Rb2NaZn2F7 (I4/mmm) by r²SCAN + SOC -> valence-band spin splitting 0.00 meV, spin-splitting parameter α of the valence band 0.00 eV Å, conduction-electron spin splitting 0.00 meV, spin-splitting parameter α of the conduction band 0.00 eV Å
Sc5MgPd6 (#71) by r2SCAN -> average Bader charge of Sc 1.60 e, average Bader charge of Mg 1.56 e, average Bader charge of Pd -1.60 e
Cr2Pd9Zn (P4/mmm) by r2SCAN -> volume 14.7 Å^3/atom
BaNiCr2O8 (#148) by r²SCAN+U -> volume 13.2 Å^3/atom
C7H6ClNO4S (#2) by r²SCAN+rVV10 -> energy separation between the two highest valence bands 0.11 eV
Ba3In2Ge2 (#71) by r2SCAN -> reflectivity (450 nm) 46 %, reflectivity (550 nm) 44 %, reflectivity (633 nm) 43 %, reflectivity (650 nm) 44 %
ZrNi4B4 (#137) by r2SCAN -> average Bader charge of Zr 1.86 e, average Bader charge of Ni -0.09 e, average Bader charge of B -0.38 e
BaRhZnIn (#160) by r2SCAN -> CIE 1976 lightness 82, CIELAB a* 2, b* (CIELAB color) 5, C*ab 6
Na3Sr2NpO6 (C2/m) by r2SCAN -> first-neighbor distance r(Np–O) 2.15 Å, first-neighbor distance r(Na–O) 2.43 Å, first-neighbor distance r(Sr–O) 2.50 Å
VW2MoCr (#11) by r2SCAN -> Cr 3d orbital occupancy per atom 5.2, centre of gravity of the occupied Cr 3d states with respect to the Fermi energy -1.92 eV
Mg4Pd2GeSi (#187) by r2SCAN -> EFG Vzz (Ge) 15.2 ×10²¹ V/m², Ge-site field-gradient asymmetry parameter 0.00, Ge NQCC (absolute value) 72.2 MHz, highest pure quadrupole resonance frequency of germanium 12.0 MHz, EFG Vzz (Si) 5.51 ×10²¹ V/m², Si-site field-gradient asymmetry parameter 0.00
TiTaMo6 (#123) by r2SCAN -> bulk modulus K 244 GPa
MnGa2Br4Cl4 (C2/m) by r²SCAN+U+rVV10 -> average Bader charge of Mn 1.43 e, average Bader charge of Ga 1.51 e, average Bader charge of Br -0.50 e, average Bader charge of Cl -0.61 e
usovite-type Ba2CaCoV2F14 by r²SCAN+U -> ratio of bulk modulus to shear modulus 2.22, speed of sound (longitudinal) 4.88 km s⁻¹, shear-wave speed cs 2.59 km s⁻¹, average sound velocity 2.90 km s⁻¹, Debye temp. 361 K, minimum phonon thermal conductivity 0.98 W/(m·K)
BaMgIn (#62) by r2SCAN -> unscreened Drude plasma frequency ħω_p 2.62 eV, minimum Drude plasma frequency over polarization directions 2.42 eV, ħω of the lowest plasmon 9.92 eV, plasmonic quality factor −ε1/ε2 at 633 nm 0.23, solar absorptance of an opaque sample 46 %, T_vis of a 10 nm film 31 %
LiH2At (#63) by r²SCAN+rVV10 -> calculated Eg^dir 4.96 eV, calculated SOC-corrected band gap 4.00 eV, calculated lowest direct bandgap including spin-orbit interaction 4.24 eV
Pd6AuSn (#12) by r2SCAN -> reflectivity (450 nm) 56 %, reflectivity (550 nm) 61 %, reflectivity (633 nm) 63 %, reflectivity (650 nm) 63 %
Sc2Rh4Ir2C (#139) by r2SCAN -> interband contribution to ε2 at 0.5 eV 52, interband contribution to ε2 at 0.75 eV 40, interband contribution to ε2 at 1 eV 35, interband contribution to ε2 at 1.25 eV 21, interband contribution to ε2 at 1.5 eV 19, interband contribution to ε2 at 2 eV 24
CsAlPH (#186) by r2SCAN -> EFG Vzz (Cs) -16.1 ×10²¹ V/m², Cs-site field-gradient asymmetry parameter 0.00, Cs NQCC (absolute value) 1.34 MHz, highest pure quadrupole resonance frequency of cesium 0.286 MHz, EFG Vzz (Al) -0.59 ×10²¹ V/m², Al-site field-gradient asymmetry parameter 0.00
Sr2La6Cu3TiO16 (Cmmm) by r²SCAN+U -> La 5d orbital occupancy per atom 1.2, band center ε_5d − E_VBM of occupied La states -2.84 eV, La 4f orbital occupancy per atom 0.2, band center ε_4f − E_VBM of occupied La states -1.97 eV, Cu 3d orbital occupancy per atom 9.2, band center ε_3d − E_VBM of occupied Cu states -3.56 eV
Sr8Zn2In (C2/m) by r2SCAN -> volume 41.3 Å^3/atom
Mg2Ru7O18 (#2) by r2SCAN -> stiffness coefficient c45 14.8 GPa, stiffness coefficient c46 -10.2 GPa, stiffness coefficient c56 11.0 GPa
WBe22 (#227) by r2SCAN -> avg. Bader vol. (W) 57.4 Å^3, avg. Bader vol. (Be) 3.8 Å^3
Ba2Ag3GaAl4 (#115) by r2SCAN -> Ga 4p orbital occupancy per atom 2.5, centre of gravity of the occupied Ga 4p states with respect to the Fermi energy -2.81 eV, Al 3p orbital occupancy per atom 2.5, centre of gravity of the occupied Al 3p states with respect to the Fermi energy -2.33 eV